silver, +0.75% equibiaxial strain in (001)
functional: DFT (r2SCAN)
resistivity times mean free path, ρλ (in the basal plane): 8.493 10⁻¹⁶ Ω m²
resistivity times mean free path, ρλ (along c): 8.524 10⁻¹⁶ Ω m²
energy relative to the unstrained cell: 0.432 meV/atom
mean in-plane stress, positive in tension: 0.603 GPa

ZrHf2C2N [P3m1]
functional: DFT (r2SCAN)
resistivity times mean free path, ρλ (in the basal plane): 13.64 10⁻¹⁶ Ω m²
resistivity times mean free path, ρλ (along c): 25.27 10⁻¹⁶ Ω m²
Poisson's ratio (Hill average): 0.191
longitudinal speed of sound in a polycrystal: 6.854 km/s
transverse speed of sound in a polycrystal: 4.235 km/s
elastic Debye temperature: 600.9 K

Li [Im-3m], -4.5% biaxial strain in the (001) plane
functional: optB88-vdW
resistivity times mean free path, ρλ (in the basal plane): 9.364 10⁻¹⁶ Ω m²
resistivity times mean free path, ρλ (along c): 9.397 10⁻¹⁶ Ω m²
energy relative to the unstrained cell: -0.072 meV/atom
mean in-plane stress, positive in tension: 0.167 GPa

white tin (tin), +1% equibiaxial strain in (001)
functional: DFT (r2SCAN)
resistivity times mean free path, ρλ (in the basal plane): 8.237 10⁻¹⁶ Ω m²
resistivity times mean free path, ρλ (along c): 9.739 10⁻¹⁶ Ω m²
energy relative to the unstrained cell: 1.952 meV/atom
mean in-plane stress, positive in tension: 1.120 GPa